{"compound": "ZrRh", "space_group": "Pnma", "method": "r2SCAN", "ΔHf [eV atom⁻¹]": -0.87}
{"compound": "rhombohedral cesium silver phosphide Cs₃Ag₃P₂", "space_group": "R-3m, #166", "method": "r2SCAN+rVV10", "ΔHf [eV atom⁻¹]": -0.41}
{"compound": "monoclinic silver tantalum telluride AgTa₂Te₄", "space_group": "Pm, #6", "method": "r2SCAN+rVV10", "ΔHf [eV atom⁻¹]": -0.34}
{"compound": "tetragonal palladium zinc phosphide Pd₅ZnP", "space_group": "P4/mmm, #123", "method": "r2SCAN", "ΔHf [eV atom⁻¹]": -0.51}
{"compound": "monoclinic indium gallium oxide In₂Ga₄O₉", "space_group": "C2/m, #12", "method": "r2SCAN", "ΔHf [eV atom⁻¹]": -1.99}
{"compound": "rhombohedral CaGeTe₂", "space_group": "R-3m, #166", "method": "HSE06", "ΔHf [eV atom⁻¹]": -0.87}
{"compound": "tetragonal Sr₄OF₆", "space_group": "P4₂/nmc, #137", "method": "r2SCAN", "ΔHf [eV atom⁻¹]": -3.98}
{"compound": "cubic lanthanum palladium antimonide La₂Pd₆Sb", "space_group": "Fm-3m, #225", "method": "r2SCAN", "ΔHf [eV atom⁻¹]": -0.79}